* aqueous-phase [WO(HO2)(O2)2(H2O)]−, pentagonal bipyramidal, singlet, ligand bound by 5 O, protonated at O; ligand, in any protonation state: peroxide: B3LYP-D4/C-PCM with 12 explicit outer waters ⟨r(W–O_lig)⟩ 1.978 Å, average W–O distance to the oxo ligands 1.718 Å, mean tungsten–oxygen distance for inner-sphere water ligands 2.406 Å, H-bond count with outer waters (solute as donor) 3, number of hydrogen bonds accepted from outer-sphere water molecules 7